1. hafnon (HfSiO4), F(O)-Ti(Hf), q = 0, S = 1/2, approximate Cs symmetry: r2SCAN on HSE06 geometries N↑ − N↓ summed over all F atoms 0.02 electrons, N↑ − N↓ summed over all Hf atoms 0.01 electrons, N↑ − N↓ summed over all O atoms 0.05 electrons, N↑ − N↓ summed over all Si atoms 0.00 electrons, N↑ − N↓ summed over all Ti atoms 0.92 electrons